Computed values

Q: What does r2SCAN+SOC give for Sn incorporated on the In sublattice (next to 2 As and 2 P) in In3Ga3PAs5 [Pm] (1 out of 6) (remark: doubtful: it includes the strain energy of another functional's geometry)?
A: The substitutional energy is 1.35 eV.

Q: What does LDA give for Cl incorporated on the F sublattice in K3SeO4F [I4/mcm] (1 out of 4) (remark: doubtful: it includes the strain energy of another functional's geometry)?
A: The substitutional energy is 1.84 eV.

Q: What does r2SCAN give for Sn incorporated on the Ga sublattice in CuCd2GaS4 [Cm] (1 out of 4)?
A: The substitutional energy is 1.38 eV.

Q: What does HSE06 give for Mo incorporated on the Cd sublattice in CdIn2O4 (cadmium indate) [I41/amd] (1 out of 4) (remark: doubtful: it includes the strain energy of another functional's geometry)?
A: The substitutional energy is 2.36 eV.

Q: What does HSE06 give for Ru incorporated on the Ir sublattice in ZrIrP [P31m] (1 out of 9)?
A: The substitutional energy is -0.39 eV.

Task: estimate the r2SCAN result for Ge substituting for In (next to 6 Pd) in Y2PtPd3In2 [P3m1] (1 in 8).
Answer: substitutional energy 0.15 eV

Task: estimate the HSE06 result for Mg incorporated on the Zr sublattice in c-zirconium(IV) nitride (1 out of 12) (remark: doubtful).
Answer: substitutional energy 5.66 eV

Q: What does PBEsol give for Gd incorporated on the La sublattice in fergusonite lanthanum niobate (1 out of 4)?
A: The substitutional energy is 0.08 eV.

Task: estimate the LDA result for Al substituting for Sn in TiSnS4 [Pnc2] (1 in 4) (remark: doubtful: it includes the strain energy of another functional's geometry).
Answer: substitutional energy -1.70 eV

Task: estimate the GAM result for Hg incorporated on the In sublattice (site 2 of 3) in In3Al5P6As2 [Pm] (1 out of 6).
Answer: substitutional energy 1.80 eV

Task: estimate the SOGGA result for Cr substituting for Mo in Nb2MoSi2 [P4/mbm] (1 in 6).
Answer: substitutional energy 0.50 eV

Task: estimate the r2SCAN+rVV10 result for Sn substituting for W in 2H-WS2 [P63/mmc] (1 in 8).
Answer: substitutional energy 5.34 eV

Q: What does BEEF-vdW give for La substituting for Y in YZn6Ga2 [P4/mmm] (1 in 4) (remark: doubtful: it includes the strain energy of another functional's geometry)?
A: The substitutional energy is -0.43 eV.

Q: What does HSE06 give for Mg incorporated on the Ti sublattice in Ti2PdAl8 [P4/mmm] (1 out of 8) (remark: doubtful)?
A: The substitutional energy is 1.64 eV.

Task: estimate the PET-OMat-S (machine-learned potential) result for Pb incorporated on the In sublattice in Ca2Zn2In [P4/mbm] (1 out of 6).
Answer: substitutional energy -0.03 eV

Task: estimate the PBEsol result for Nb substituting for Hf in Hf2TiCN2 [P-3m1] (1 in 8).
Answer: substitutional energy 1.07 eV